DFT results

fluorinated bixbyite Y2O3(111) surface (9.3 F/nm²), surface Y atom (bonded to 3 O and 3 F; 1.0 Å below the surface's top heavy atom; one of 2 alike) by r²SCAN ΔSCF on r²SCAN+rVV10 geometries (remark: its lab check passed, but had no case like this; one of several forms of this termination; its calibration, in a metal, may not carry over; less sure for a transition metal in a compound) → Y 3d5/2 core ionization energy (vacuum-level reference, calibrated using one measured peak) 162.35 eV